With r²SCAN+rVV10, we obtain for tetragonal CaMg4Te5 in I4/mmm, No. 139 a bulk modulus of 49 GPa.

Calculations on hexagonal ZrMoN2 in P6_3/mmc, No. 194 with r2SCAN yield a volume of 11 Å³ per atom.